Computed values

Crystal & Symmetry & System & Functional & Calculated smallest direct gap [eV] \\
\hline
HgGa4As4S(11-20) surface & R3m & 8.0 Å slab & PBEsol & 1.240 \\
barium zinc oxysulfide (BaZnOS) & Pca2_1 & - & r2SCAN & 2.301 \\